## RbNaCdO2 (C2/c, no. 15)
GGA-PBEsol results
average distance d_avg from Rb to the 10 nearest atoms: 3.154 Å

## CsRbNa2Cd2O4 (C2, no. 5)
GGA-PBEsol results
average distance d_avg from Rb to the 10 nearest atoms: 3.209 Å
average distance d_avg from Cs to the 10 nearest atoms: 3.210 Å